Calculated properties

At the GGA-PBEsol level, L12 Ni₃Pd [Pm-3m, No. 221] (remark: without LO-TO splitting) shows a highest optical phonon frequency at Γ of 277 cm-1.
At the r²SCAN level, Ba1 I1 O6 Rh1 [P312, No. 149] (shear strain of +4.5% between the [11-20] and [0001] directions) (remark: without LO-TO splitting) shows a highest optical phonon frequency at Γ of 672 cm-1.
According to PET-MAD-S 1.6 (machine-learned potential), ScZr2N [Cmmm] has a lowest optical phonon frequency at Γ (imaginary shown as negative) of 148.8 cm-1.
At the r²SCAN level, Co4 Ni1 [I4/m, No. 87] shows a calculated band gap of 0.00 eV.
According to PET-OMat-S (machine-learned potential), Au1 Zn5 [P-62m, No. 189] (remark: without LO-TO splitting) has a highest optical phonon frequency at Γ of 166 cm-1.
According to SevenNet-l3i5 (machine-learned potential), FeO (iron(II) oxide) [Cmc2₁, No. 36] (fixed MnO cell) (remark: doubtful: it relaxed to a cell whose proportions differ from the given one's by over 8%) has a highest zone-center phonon frequency of the computed cell of 431.5 cm-1.
According to GGA-PBEsol, Au2 Co1 S4 Sn1 [I-42m, No. 121] has a DOS within ~0.2 eV of EF of 0.613 states/eV per atom, an elastic tensor component C11 of 85.06 GPa, an elastic tensor component C12 of 82.93 GPa, an elastic tensor component C13 of 74.74 GPa, an elastic tensor component C33 of 89.14 GPa and an elastic tensor component C44 of 10.99 GPa.
According to DFT-LDA, Cd1 O1 Sc2 [R3m, No. 160] (remark: doubtful: it includes the strain energy of another functional's geometry) has a heat of formation of -1.80 eV per atom.
According to DFT-LDA, ordered ZnAl₀.₅Ga₀.₅PO [Pc, No. 7] (remark: doubtful: it includes the strain energy of another functional's geometry) has a heat of formation of -1.09 eV per atom.
According to r²SCAN, TiSi4C5 [R3m] (remark: doubtful) has a κL along the c axis at 300 K of 40.77 W/m-K.
According to GGA-PBEsol, Ag2 Mg1 Sn1 Te4 [I-4, No. 82] has a calculated Eg (direct) of 0.200 eV.
At the PET-MAD-S 1.6 (machine-learned potential) level, Li6TePo2 [Immm] shows an elastic-constant Debye temperature TD of 220.5 K.
According to HSE, SrMgZn2H4F4 [Cmmm] has a calculated band gap of 4.77 eV.
According to HSE, Ca1 Cd2 S4 Zn1 [R3m, No. 160] (fixed CaCd₂ZnSe₄ cell) has a calculated band gap of 2.14 eV.
At the HISS level, Be2CdSe3 [Cc] shows a shear sound speed (polycrystalline) of 2.769 km s⁻¹ and an elastic-constant Debye temperature TD of 337.0 K.
According to r²SCAN, Bi1 Fe2 O8 Sb1 [Immm, No. 71] has a calculated band gap of 0.65 eV.
At the LC-ωPBE level, Ag3 F7 Ti1 [Cm, No. 8] shows a calculated band gap of 9.73 eV.
According to HSE, ordered Cd₀.₄Zn₀.₆S₀.₄Se₀.₆ [Imm2, No. 44] (uniaxial ε_[010] = -2.25%, ε⊥ = 0) has a calculated band gap of 2.13 eV.
At the r²SCAN level, SrCu4In [F-43m] shows a cell volume per atom of 16.6 Å³/atom.
According to r2SCAN+rVV10, In1 Ni2 Sn5 Sr2 [Amm2, No. 38] (remark: doubtful) has an energy relative to the composition-weighted average of SrNiSn₃ and SrNiIn₃ in their I4mm forms of -11.17 meV atom⁻¹.
At the HSE level, Al1 O3 Si1 [P-31m, No. 162] (remark: doubtful: it includes the strain energy of another functional's geometry) shows a heat of formation of -2.86 eV per atom.
According to MACE-MPA-0+D3(BJ) (machine-learned potential), ordered Mg₀.₂₅Zn₀.₇₅O [P-4m2, No. 115] has a cell volume per atom of 12.1 Å³/atom.
According to r2SCAN+D3(BJ), C3 W2 [P6₃/mmc, No. 194] (fixed W₂N₃ cell) (remark: without LO-TO splitting) has a highest optical phonon frequency at Γ of 740 cm-1.
At the PBEsol+D3(BJ) level, Au1 Cu5 Sn2 [I4/mmm, No. 139] (fixed AuCu₅Ga₂ cell) shows a calculated band gap of 0.00 eV.
At the r2SCAN+SOC level, Cu4 Li1 Nb1 [F-43m, No. 216] shows a DOS within ~0.2 eV of EF of 0.651 states/eV per atom.
According to r²SCAN, Al1 In3 N1 Sb3 [Amm2, No. 38] has a heat of formation of -0.01 eV per atom.
At the SevenNet-0 (machine-learned potential) level, Ge1 O4 Ti1 [Cc, No. 9] (biaxial ε∥ = -2%, (100) plane) shows a lowest optical phonon frequency at Γ (imaginary shown as negative) of 23.27 cm-1.
At the rVV10 level, Au2 C2 N2 O1 S1 [Pm, No. 6] shows a lowest optical phonon frequency at Γ (imaginary shown as negative) of 46.48 cm-1.
According to DFT-LDA, Ca3 Pb1 S4 [P4/mmm, No. 123] (at 6 GPa) (remark: doubtful) has a relative permittivity εr (electronic contribution, averaged over directions) of 8.872 and a n_avg (long-wavelength limit, mean over directions) of 2.979.
According to GGA-PBEsol, InAlZn2 [P4/mmm] (on the lattice of InAlSn2) has an avg. NN distance rNN of 3.034 Å and an average distance from the Zn site to its 13 nearest neighbors of 3.262 Å.
According to GGA-PBEsol, ScPdZnSn [F-43m] (remark: without LO-TO splitting) has a highest optical phonon frequency at Γ of 206 cm-1.
At the DFT-LDA level, Ca1 Sn3 Te4 [Pm-3m, No. 221] shows a modulus of rigidity (Hill average) of 27.21 GPa, a VRH-averaged elastic modulus E of 69.19 GPa, a highest zone-center phonon frequency of the computed cell of 176.3 cm-1, a VRH Poisson's ratio of 0.271, a longitudinal wave speed cL in a polycrystal of 3.745 km s⁻¹ and a shear sound speed (polycrystalline) of 2.098 km s⁻¹.